Simulation summary

When an isolated [110] nanowire with a diameter of 1.07 nm, made of NZr (space group Fm-3m) (24 atoms per unit cell, composition Zr12N12, competing nonmagnetic solution) is calculated with PBEsol on rescaled r2SCAN geometries, the relative energy per 24-atom cell (above its spin state with moments of up to 0.3 μB that sum to 0.02 μB) is 0.019 eV.